Simulation summary

VYS$_4$ [P$\bar{1}$] | r²SCAN+rVV10 shifted to the HSE06 gap | long-wavelength index of refraction 2.59 | high-frequency relative permittivity 6.72 | n(589 nm) 2.92 | birefringence in the long-wavelength limit 0.266 | birefringence at a wavelength of 589 nm 0.395 | direct-transition absorption onset at α = 1 × 10⁴ cm⁻¹ 2.44 eV
CuTiSnS4 [Imma], 119Sn Mössbauer spectrum | DFT (r2SCAN) | isomer shift (IS) at the Sn site relative to CaSnO$_3$ or SnO$_2$ 1.96 mm/s | QS(Sn) 0.09 mm/s | V$_{zz}$ at the Sn nucleus -1.11 ×10²¹ V/m² | Sn-site field-gradient asymmetry parameter 0.44
Rh$_2$LaGeP [P4/nmm] | DFT (r2SCAN) | B$_0$ 155 GPa
KAcSe$_2$O$_6$ [R$\bar{3}$] | DFT (r2SCAN) | E_above_hull 61 meV/atom | cohesion energy 4.53 eV per atom | ρ 4.69 g/cc | DFT+SOC formation energy -1.874 eV per atom
C$_{20}$H$_{28}$Ag$_2$N$_4$O$_{10}$S$_2$ [P$\bar{1}$] | r²SCAN+rVV10 shifted to the HSE06 gap | long-wavelength index of refraction 1.77 | high-frequency relative permittivity 3.15 | n(589 nm) 1.82 | birefringence in the long-wavelength limit 0.258 | birefringence at a wavelength of 589 nm 0.289 | V-number 26
Mo$_6$W$_2$Nb$_3$Ta [Immm] | DFT (r2SCAN) | Drude plasma frequency 6.62 eV | RMS Fermi velocity 7.79 ×10⁵ m/s | product of resistivity and mean free path 9.52 ×10⁻¹⁶ Ω m² | min. plasma freq. 6.27 eV | maximum Drude plasma frequency 6.87 eV | ρλ product along the best axis 9.01 ×10⁻¹⁶ Ω m²
ScCd$_2$RbBr$_8$ [C2/m] | hybrid DFT (HSE06) | calculated lowest direct bandgap 3.68 eV | calculated band-gap energy (incl. SOC) 3.44 eV | calculated smallest direct gap including spin–orbit coupling (SOC) 3.63 eV
Ba2Ag2F7 [C2/m] | DFT (r2SCAN) | elastic tensor component C$_{11}$ 56.0 GPa | elastic tensor component C$_{12}$ 37.5 GPa | elastic tensor component C$_{13}$ 44.5 GPa | elastic tensor component C$_{22}$ 110 GPa | elastic tensor component C$_{23}$ 47.7 GPa | elastic tensor component C$_{33}$ 78.6 GPa